First-principles data

We ran r²SCAN on Ag4ScY (C2/m) and found that its volume per atom is 20 Å³ per atom. When Mg2HfO4 (C2/m) is calculated with r²SCAN, the volume per atom is 13 Å³ per atom.